Calculated properties

CuAlF6(011) surface (P21/c) | HSE06, with the vacuum from r²SCAN+rVV10 | EA (HSE06, most stable surface): 8.95 eV
AgMoO2(AsO4) (Pna21), (010)-oriented surface | HSE06, with the vacuum from r²SCAN+rVV10 | EA (HSE06, most stable surface): 5.33 eV